DFT results

[r2SCAN+U] BaW3O9 (Pmma): calculated band gap E_g = 0.0 eV
[r2SCAN meta-GGA] tetragonal PuLi3N3 (I4/mmm): calculated band gap E_g = 0.0 eV
[r2SCAN meta-GGA] NiSiP2 (P-4m2): calculated band gap E_g = 0.0 eV
[r2SCAN+rVV10] tetragonal CdAu2At4 (I-42m): calculated band gap E_g = 0.3 eV